First-principles data

Crystal; System; Theory; Remark; Result
amorphous SiO₂ (densified); one N2 molecule; rev-vdW-DF2 on r2SCAN+rVV10 geometries; "not checked against measurements; the glass is a bond-switching model"; "barrier to permeation (highest point of the easiest path through the glass, relative to the free gas, median over 5 cells) 2.09 eV; barrier to diffusion (highest point of the easiest path through the glass, relative to the lowest site, median over 5 cells) 2.08 eV"
Ta₂O₅ (amorphous); one H2O molecule; rev-vdW-DF2 on r2SCAN+rVV10 geometries; "not checked against measurements; a learned potential made the glass; for the intact gas, which may also react with the glass; in some cells a lower path may be missing, or the top is approximate, as no saddle converged, or the gas reacts beyond the saddle, or one of the path's saddles is unconfirmed, so the barrier may be too low"; "barrier to permeation (highest point of the easiest path through the glass, relative to the free gas, median over 5 cells) 1.14 eV; barrier to diffusion (highest point of the easiest path through the glass, relative to the lowest site, median over 5 cells) 2.12 eV"
organosilicate glass (SiCOH) with 25% of the bridging O atoms replaced by CH₂ (Si₃₂C₁₆O₄₈H₃₂ supercell); one Ne atom, at one cell's limiting aperture, a ring window of 7 Si and 7 O atoms, centered 2.46 Å from the closest atom of the undeformed glass, nearest contact Ne–O 2.57 Å; PBE0-D3(BJ) on r2SCAN+rVV10 geometries; "not checked against measurements; the glass is a bond-switching model"; "barrier to permeation (highest point of the easiest path through the glass, relative to the free gas) 0.19 eV; barrier to diffusion (highest point of the easiest path through the glass, relative to the lowest site) 0.24 eV"
borophosphosilicate glass (BPSG) with 3 B and 2 P atoms per 14 Si atoms (Si₂₈B₆P₄O₇₅ cell); one NO molecule, at the bottleneck in one glass model, encircled by 5 Si, 1 B, 1 P and 7 O atoms, centred 1.95 Å from the closest atom of the undistorted host, tightest contact 2.36 Å from guest N to host O; r2SCAN+rVV10; "not checked against measurements; the glass is a bond-switching model; the search can miss sites where the gas takes an electron or reacts"; "barrier to permeation (highest point of the easiest path through the glass, relative to the free gas) 0.48 eV; barrier to diffusion (highest point of the easiest path through the glass, relative to the lowest site) 0.82 eV; zero-point correction to the barrier to permeation 0.05 eV"
Si₄O₅N₂ (amorphous); one He atom, diffusion bottleneck of a single cell, in an Si8N3O5 ring, centered 1.98 Å from the closest atom of the guest-free glass, closest contact d(He–O) = 2.21 Å; rev-vdW-DF2 on r2SCAN+rVV10 geometries; "not checked against measurements; a learned potential made the glass"; "barrier to permeation (highest point of the easiest path through the glass, relative to the free gas) 0.51 eV; barrier to diffusion (highest point of the easiest path through the glass, relative to the lowest site) 0.54 eV"
hydrogenated amorphous silicon-carbon alloy (a-SiC:H) with 42 at.% H (model composition Si₄₀C₄₄H₆₀); one Xe atom, at the diffusion-path bottleneck for a single cell, surrounding ring of 14 Si and 11 C, nearest atom of the undisturbed glass 1.14 Å from the centre, closest gas–glass pair Xe–H at 2.35 Å; r2SCAN on r2SCAN+rVV10 geometries; "not checked against measurements; the glass is a bond-switching model"; "barrier to permeation (highest point of the easiest path through the glass, relative to the free gas) 4.85 eV; barrier to diffusion (highest point of the easiest path through the glass, relative to the lowest site) 3.29 eV"
Al₂O₃ (amorphous); one He atom, passing through the bottleneck of one cell (ring of 5 Al and 5 O), centred 1.58 Å from the nearest atom of the undeformed glass, tightest contact He to Al at 1.74 Å; r2SCAN on r2SCAN+rVV10 geometries; "not checked against measurements; a learned potential made the glass; bonds of the glass change"; "barrier to permeation (highest point of the easiest path through the glass, relative to the free gas) 1.98 eV; barrier to diffusion (highest point of the easiest path through the glass, relative to the lowest site) 1.80 eV"
Si₄₂C₁₀O₆₄ model of amorphous silicon oxycarbide containing 9 at.% carbon and no hydrogen; one CO molecule, one cell's bottleneck, ring atoms: 10 Si + 1 C + 9 O, center to nearest atom of undisturbed glass: 2.35 Å, shortest contact: C–O 2.55 Å; r2SCAN on r2SCAN+rVV10 geometries; "not checked against measurements; the glass is a bond-switching model; for the intact gas, which may also react with the glass"; "barrier to permeation (highest point of the easiest path through the glass, relative to the free gas) 0.73 eV; barrier to diffusion (highest point of the easiest path through the glass, relative to the lowest site) 0.85 eV"
ZrO₂ (amorphous); one He atom, at one cell's limiting aperture, a ring window of 4 Zr and 4 O atoms, centered 1.62 Å from the closest atom of the undeformed glass, nearest contact He–O 1.90 Å; r2SCAN on r2SCAN+rVV10 geometries; "not checked against measurements; a learned potential made the glass"; "barrier to permeation (highest point of the easiest path through the glass, relative to the free gas) 1.62 eV; barrier to diffusion (highest point of the easiest path through the glass, relative to the lowest site) 1.39 eV"
phosphosilicate glass (P/Si molar ratio 0.125, simulated as Si₃₂P₄O₇₄); one Ar atom, at one cell's limiting aperture, a ring window of 9 Si and 9 O atoms, centered 1.56 Å from the closest atom of the undeformed glass, nearest contact Ar–O 2.63 Å; rev-vdW-DF2 on r2SCAN+rVV10 geometries; "not checked against measurements; the glass is a bond-switching model"; "barrier to permeation (highest point of the easiest path through the glass, relative to the free gas) 1.62 eV; barrier to diffusion (highest point of the easiest path through the glass, relative to the lowest site) 1.89 eV"
amorphous Ga2O3; one He atom, at one cell's bottleneck, in a ring of 5 Ga and 5 O atoms, centred 1.7 Å from the nearest atom of the undisturbed glass, closest contact He to O 1.98 Å; r2SCAN on r2SCAN+rVV10 geometries; "not checked against measurements; a learned potential made the glass"; "barrier to permeation (highest point of the easiest path through the glass, relative to the free gas) 1.25 eV; barrier to diffusion (highest point of the easiest path through the glass, relative to the lowest site) 0.99 eV"
hydrogenated amorphous silicon carbonitride (SiCN:H) with 21% H (modelled as Si46N32C26H28); one H2 molecule, at one cell's bottleneck, in a ring of 6 Si, 4 C and 2 N atoms, centred 1.34 Å from the nearest atom of the undisturbed glass, closest contact H to H 1.66 Å; rev-vdW-DF2 on r2SCAN+rVV10 geometries; "not checked against measurements; the glass is a bond-switching model; for the intact gas, which may also react with the glass"; "barrier to permeation (highest point of the easiest path through the glass, relative to the free gas) 1.67 eV; barrier to diffusion (highest point of the easiest path through the glass, relative to the lowest site) 1.87 eV"
low-k organosilicate glass (SiCOH) with a 2:3 CH3:Si ratio (Si₂₇C₁₈O₄₅H₅₄ supercell); one Ar atom, at the bottleneck in one periodic cell, closest contact 2.60 Å between Ar of the gas and H of the glass, opening centred 1.54 Å from the nearest atom of the undisturbed structure; r2SCAN on r2SCAN+rVV10 geometries; "not checked against measurements; the glass is a bond-switching model"; "barrier to permeation (highest point of the easiest path through the glass, relative to the free gas) 0.46 eV; barrier to diffusion (highest point of the easiest path through the glass, relative to the lowest site) 0.53 eV"
AlN (amorphous); one Ar atom, passing through the bottleneck of one cell (ring of 5 Al and 5 N), centred 1.44 Å from the nearest atom of the undeformed glass, tightest contact Ar to Al at 2.21 Å; r2SCAN+rVV10; "not checked against measurements; a learned potential made the glass; bonds of the glass change; a lower path may be missing"; "barrier to permeation (highest point of the easiest path through the glass, relative to the free gas) 8.13 eV; barrier to diffusion (highest point of the easiest path through the glass, relative to the lowest site) 5.16 eV; zero-point correction to the barrier to permeation 0.04 eV"
SiO₂ glass with six Si atoms per OH group (represented by Si₃₆O₇₅H₆); one Xe atom, at the diffusion-path bottleneck for a single cell, surrounding ring of 9 Si and 9 O, nearest atom of the undisturbed glass 0.57 Å from the centre, closest gas–glass pair Xe–H at 2.67 Å; rev-vdW-DF2 on r2SCAN+rVV10 geometries; "not checked against measurements; the glass is a bond-switching model"; "barrier to permeation (highest point of the easiest path through the glass, relative to the free gas) 2.92 eV; barrier to diffusion (highest point of the easiest path through the glass, relative to the lowest site) 3.16 eV"
amorphous SiCN:H dielectric whose H atomic fraction is 39% (represented by Si₃₆N₂₂C₂₈H₅₄); one CO2 molecule; r2SCAN on r2SCAN+rVV10 geometries; "not checked against measurements; the glass is a bond-switching model; for the intact gas, which may also react with the glass; in some cells the top is approximate, as no saddle converged"; "barrier to permeation (highest point of the easiest path through the glass, relative to the free gas, median over 5 cells) 0.47 eV; barrier to diffusion (highest point of the easiest path through the glass, relative to the lowest site, median over 5 cells) 0.66 eV"
hydrogenated amorphous silicon nitride (SiN:H) with 20% H (modelled as Si44N62H26); one He atom, at one cell's bottleneck, in a ring of 10 Si and 10 N atoms, centred 1.69 Å from the nearest atom of the undisturbed glass, closest contact He to H 1.94 Å; PBE0-D3(BJ) on r2SCAN+rVV10 geometries; "not checked against measurements; the glass is a bond-switching model"; "barrier to permeation (highest point of the easiest path through the glass, relative to the free gas) 0.28 eV; barrier to diffusion (highest point of the easiest path through the glass, relative to the lowest site) 0.33 eV"
a-C:H with a hydrogen content of 36 at.% (simulation cell C₉₆H₅₄); one CH4 molecule; r2SCAN+rVV10; "not checked against measurements; the glass is a bond-switching model; in some cells a lower path may be missing"; "barrier to permeation (highest point of the easiest path through the glass, relative to the free gas, median over 5 cells) 2.41 eV; barrier to permeation with zero-point energy (highest point of the easiest path through the glass, relative to the free gas, median over 5 cells) 2.57 eV; barrier to diffusion (highest point of the easiest path through the glass, relative to the lowest site, median over 5 cells) 2.56 eV; barrier to diffusion with zero-point energy (highest point of the easiest path through the glass, relative to the lowest site, median over 5 cells) 2.69 eV"
fluorinated silicate glass (SiOF) containing 7 at.% F (Si₃₆F₈O₆₈ cell); one HF molecule, at one cell's limiting aperture, a ring window of 8 Si and 8 O atoms, centered 2.23 Å from the closest atom of the undeformed glass, nearest contact H–O 1.76 Å; r2SCAN+rVV10; "not checked against measurements; the glass is a bond-switching model"; "barrier to permeation (highest point of the easiest path through the glass, relative to the free gas) -0.14 eV; barrier to diffusion (highest point of the easiest path through the glass, relative to the lowest site) 0.34 eV; zero-point correction to the barrier to permeation 0.08 eV"
glassy Si2N2O; one Ne atom, passing through a ring of 5 Si, 4 N and 1 O at one periodic cell's bottleneck, centred 1.85 Å from the nearest atom of the undisturbed structure, closest contact 2.19 Å between Ne of the gas and O of the glass; rev-vdW-DF2 on r2SCAN+rVV10 geometries; "not checked against measurements; a learned potential made the glass"; "barrier to permeation (highest point of the easiest path through the glass, relative to the free gas) 2.43 eV; barrier to diffusion (highest point of the easiest path through the glass, relative to the lowest site) 2.48 eV"
non-crystalline SiOCN with 11 atom % H (represented by Si₄₀O₄₀N₁₈C₁₀H₁₄); one He atom; r2SCAN+rVV10; "not checked against measurements; the glass is a bond-switching model"; "barrier to permeation (highest point of the easiest path through the glass, relative to the free gas, median over 5 cells) 0.22 eV; barrier to permeation with zero-point energy (highest point of the easiest path through the glass, relative to the free gas, median over 5 cells) 0.26 eV; barrier to diffusion (highest point of the easiest path through the glass, relative to the lowest site, median over 5 cells) 0.26 eV; barrier to diffusion with zero-point energy (highest point of the easiest path through the glass, relative to the lowest site, median over 5 cells) 0.29 eV"
amorphous carbon-doped silicon oxide (SiCOH) with a methyl/Si molar ratio of one third (represented by Si₃₀C₁₀O₅₅H₃₀); one He atom, at the diffusion-path bottleneck for a single cell, surrounding ring of 11 Si and 11 O, nearest atom of the undisturbed glass 1.78 Å from the centre, closest gas–glass pair He–H at 2.09 Å; rev-vdW-DF2 on r2SCAN+rVV10 geometries; "not checked against measurements; the glass is a bond-switching model"; "barrier to permeation (highest point of the easiest path through the glass, relative to the free gas) 0.24 eV; barrier to diffusion (highest point of the easiest path through the glass, relative to the lowest site) 0.29 eV"
amorphous sp²-bonded BN; one HF molecule, at one cell's bottleneck, in a ring of 9 B and 9 N atoms, centred 2.15 Å from the nearest atom of the undisturbed glass, closest contact H to N 1.45 Å; r2SCAN on r2SCAN+rVV10 geometries; "not checked against measurements; the glass is a bond-switching model; for the intact gas, which may also react with the glass"; "barrier to permeation (highest point of the easiest path through the glass, relative to the free gas) 0.24 eV; barrier to diffusion (highest point of the easiest path through the glass, relative to the lowest site) 0.70 eV"
non-crystalline SiBCN with 8 atom % H (represented by Si₂₈B₂₄N₅₄C₈H₁₀); one HF molecule, at the bottleneck in one periodic cell, closest contact 1.97 Å between H of the gas and C of the glass, opening centred 2.46 Å from the nearest atom of the undisturbed structure; r2SCAN on r2SCAN+rVV10 geometries; "not checked against measurements; the glass is a bond-switching model; for the intact gas, which may also react with the glass; the gas reacts beyond the saddle"; "barrier to permeation (highest point of the easiest path through the glass, relative to the free gas) 0.03 eV; barrier to diffusion (highest point of the easiest path through the glass, relative to the lowest site) 0.74 eV"